Task: estimate the r²SCAN shifted to the HSE06 gap result for AgPbF₆ (P-1, no. 2).
Answer: static index of refraction (electronic only) 1.71, ion-clamped dielectric constant 2.94, refractive index at a wavelength of 589 nm 1.79, birefringence in the long-wavelength limit 0.130, optical anisotropy Δn (589 nm) 0.165 and V-number 8.4

Q: What does r²SCAN+rVV10 shifted to the HSE06 gap give for C₇H₈FNO₂S (P2₁/c, no. 14)?
A: The static index of refraction (electronic only) is 1.70, the ion-clamped dielectric constant is 2.88, the refractive index at a wavelength of 589 nm is 1.73, the birefringence in the long-wavelength limit is 0.200, the optical anisotropy Δn (589 nm) is 0.221 and the V-number is 29.

Q: What does r²SCAN+rVV10 shifted to the HSE06 gap give for CeIClF (R3m, no. 160)?
A: The static index of refraction (electronic only) is 1.83, the ion-clamped dielectric constant is 3.35, the refractive index at a wavelength of 589 nm is 1.86, the birefringence in the long-wavelength limit is 0.004, the optical anisotropy Δn (589 nm) is 0.005 and the V-number is 43.

Task: estimate the r²SCAN+U+rVV10 shifted to the HSE06 gap result for KCoScCl₆ (C2, no. 5).
Answer: static index of refraction (electronic only) 1.74, ion-clamped dielectric constant 3.01, refractive index at a wavelength of 589 nm 1.77, birefringence in the long-wavelength limit 0.026, optical anisotropy Δn (589 nm) 0.030 and V-number 33

Q: What does r²SCAN+U shifted to the HSE06 gap give for Fe₂WO₆ (Pnnm, no. 58)?
A: The static index of refraction (electronic only) is 2.34, the ion-clamped dielectric constant is 5.48, the refractive index at a wavelength of 589 nm is 2.48, the birefringence in the long-wavelength limit is 0.187, the optical anisotropy Δn (589 nm) is 0.207 and the V-number is 13.

Task: estimate the r²SCAN+rVV10 shifted to the HSE06 gap result for Rb₂TiI₄Cl₂ (C2/m, no. 12).
Answer: static index of refraction (electronic only) 2.23, ion-clamped dielectric constant 4.96, refractive index at a wavelength of 589 nm 3.31, birefringence in the long-wavelength limit 0.230, optical anisotropy Δn (589 nm) 1.946 and lowest photon energy with direct absorption coefficient α_dir ≥ 1 μm⁻¹ 2.00 eV

Q: What does r²SCAN+rVV10 shifted to the HSE06 gap give for RbLiMgBr₄ (P2₁/m, no. 11)?
A: The static index of refraction (electronic only) is 1.70, the ion-clamped dielectric constant is 2.88, the refractive index at a wavelength of 589 nm is 1.73, the birefringence in the long-wavelength limit is 0.019, the optical anisotropy Δn (589 nm) is 0.020 and the V-number is 37.

Q: What does r²SCAN+rVV10 shifted to the HSE06 gap give for C6H12N4OS (P-1)?
A: The static index of refraction (electronic only) is 1.85, the ion-clamped dielectric constant is 3.43, the refractive index at a wavelength of 589 nm is 1.95, the birefringence in the long-wavelength limit is 0.628, the optical anisotropy Δn (589 nm) is 0.797 and the lowest photon energy with direct absorption coefficient α_dir ≥ 1 μm⁻¹ is 3.72 eV.